Calculated properties

| formula | system | functional | remark | result |
|---|---|---|---|---|
| beta-Ga₂O₃ | Mg_Ga–Hf_Ga complex, charge +1, spin 1/2, on the Ga site with 6 O at a mean 2.00 Å and the Ga site with 6 O at a mean 2.00 Å, about C1 symmetry, nucleus: Mg with 6 O at 1.98 to 2.12 Å, part of the defect, 2.12 Å from the atom with the most spin | DD-PBE0 on HSE06 geometries | - | ∫(ρ↑ − ρ↓) dV over the atom's Voronoi cell -0.003 electrons |
| amorphous In-Ga-Zn oxide (In:Ga:Zn = 1:2:1) | O atom (bonded to 3 In and 1 Ga at 1.92 to 2.38 Å), defect-free, quenched sample 8 | r²SCAN | such values missed their lab check; a learned potential made the glass | oxygen-17 quadrupolar coupling C_Q 1.55 MHz; asymmetry parameter η of the electric field gradient tensor 0.64 |